Calculations on 1T-NbTe$_{2}$ with vdW-DF2 yield a lowest zone-center optical phonon frequency (negative if imaginary) of 95.31 1/cm.

With HSE06, we obtain for rhombohedral PdIn$_{2}$ (space group R-3m, #166) a lowest zone-center optical phonon frequency (negative if imaginary) of 66.62 1/cm.

Calculations on tetragonal BaCaSbF (space group P4/nmm, #129) with r²SCAN yield a lowest zone-center optical phonon frequency (negative if imaginary) of 43.81 1/cm.

With optB88-vdW, we obtain for CdI2-type SnSe$_{2}$ (shear strain of +3% between the [11-20] and [1-100] directions) a lowest zone-center optical phonon frequency (negative if imaginary) of 115.9 1/cm.

Calculations on Ru$_{2}$WNbTa$_{2}$ (space group Cmmm, orthorhombic) (20 GPa) with HSE06 yield a lowest zone-center optical phonon frequency (negative if imaginary) of 114.9 1/cm.

Calculations on rhombohedral In$_{2}$PBi (space group R3m, #160) with r²SCAN yield a lowest zone-center optical phonon frequency (negative if imaginary) of 20.42 1/cm.

Calculations on cubic MgHfIrIn (space group F-43m, #216) with HSE06 yield a lowest zone-center optical phonon frequency (negative if imaginary) of 126.8 1/cm.

Calculations on Ti3Ru (space group Immm) with PET-MAD-S 1.6 (machine-learned potential) yield a lowest zone-center optical phonon frequency (negative if imaginary) of 172.4 1/cm.

With PBEsol, we obtain for monoclinic CuBi$_{2}$MnO$_{6}$ (space group C2/m, #12) (remark: not the ground state) a lowest zone-center optical phonon frequency (negative if imaginary) of -40.62 1/cm.

Calculations on La2SeF2Cl2 (space group R-3m) with HSE06+D3(BJ) yield a lowest zone-center optical phonon frequency (negative if imaginary) of 59.42 1/cm.

Calculations on orthorhombic NiAsS (space group Pmn2$_{1}$, #31) with PBEsol yield a lowest zone-center optical phonon frequency (negative if imaginary) of 121.9 1/cm.

With r²SCAN, we obtain for LaPdMnGe2 (space group I-4m2) (at 10 GPa) a lowest zone-center optical phonon frequency (negative if imaginary) of 88.95 1/cm.

With GAM, we obtain for tetragonal Li$_{3}$AsO$_{4}$ (space group I-42m, #121) a lowest zone-center optical phonon frequency (negative if imaginary) of 243.7 1/cm, an average high-frequency dielectric constant of 2.718, a long-wavelength refractive index n$_{∞}$ averaged over polarisation directions of 1.649 and a signed birefringence (n$_{ε}$ − n$_{ω}$) of 0.011.

Calculations on orthorhombic LaAgO$_{3}$ (space group Ama2, #40) with SevenNet-l3i5 (machine-learned potential) yield a lowest zone-center optical phonon frequency (negative if imaginary) of 88.27 1/cm.

Calculations on cubic Ni$_{2}$PbO$_{4}$ (space group Fd-3m, #227) with SevenNet-0 (machine-learned potential) yield a lowest zone-center optical phonon frequency (negative if imaginary) of 92.48 1/cm.

Calculations on orthorhombic Cs$_{2}$MgI$_{3}$Cl (space group Immm, #71) with PET-MAD-S 1.6 (machine-learned potential) yield a lowest zone-center optical phonon frequency (negative if imaginary) of 32.58 1/cm.

With PET-OMat-S (machine-learned potential), we obtain for rhombohedral BaBiO3 (space group R-3) (+0.8% uniaxial strain along [0001]) a lowest zone-center optical phonon frequency (negative if imaginary) of 44.64 1/cm.

Calculations on rhombohedral NaLi$_{2}$MoF$_{6}$ (space group R-3, #148) (+1.5% [0001] uniaxial strain) with MACE-MPA-0 (machine-learned potential) yield a lowest zone-center optical phonon frequency (negative if imaginary) of 107.9 1/cm.

With HSE06, we obtain for Mg2Sc6O (space group Fm-3m) a lowest zone-center optical phonon frequency (negative if imaginary) of 57.10 1/cm.

Calculations on BaMg2Cu2 (space group I4/mmm) (+1.5% uniaxial strain along [001], other dimensions held) with SG4 yield a lowest zone-center optical phonon frequency (negative if imaginary) of 96.20 1/cm.

Calculations on tetragonal TiTaCu (space group P4/nmm, #129) (P = 9 GPa) with EAM (force field) yield a lowest zone-center optical phonon frequency (negative if imaginary) of 98.27 1/cm.

With HISS, we obtain for A15 Nb$_{3}$Au a lowest zone-center optical phonon frequency (negative if imaginary) of -45.04 1/cm.

With PET-OMat-S (machine-learned potential), we obtain for orthorhombic Ti$_{2}$GeSi$_{2}$ (space group Immm, #71) a lowest zone-center optical phonon frequency (negative if imaginary) of 108.1 1/cm.

With PET-OMat-S (machine-learned potential), we obtain for Y4PNS2 (space group P2/m) a lowest zone-center optical phonon frequency (negative if imaginary) of 92.60 1/cm.